Computed values

Within r2SCAN+rVV10, Ag (111)/TiO2 (101) (anatase structure) is found to have an interfacial spacing d of 2.26 Å.
Within r2SCAN+rVV10, Pnma SrZrO3(010) on I-42d CdGeAs2(100) is found to have an interface separation energy of 1.09 J/m2, a minimum atom–atom distance between film and substrate of 1.80 Å and an interface dipole (ID) of -0.553 eV.